At the r²SCAN on HSE06 geometries level, Cu on Si's site in 3C-SiC (F-43m) (3C polytype, charge +1, spin 1, about C3v symmetry, nucleus: C with 4 Si at 1.89 Å, 4.73 Å from the atom with the most spin, mean of 3 alike) shows a Voronoi atomic spin population ρ of 0.025 electrons.
According to PBEsol on HSE06 geometries, H_i–La_Hf in hafnium(IV) oxide (Pca2_1) (charge +1, spin 1/2, about C1 symmetry, nucleus: La with 8 O at 2.25 to 2.91 Å and 1 H at 2.87 Å, part of the defect, 2.3 Å from the atom with the most spin) (remark: a lower, rearranged state exists; the electron may be partly the host's own) has a Voronoi atomic spin population ρ of 0.037 electrons.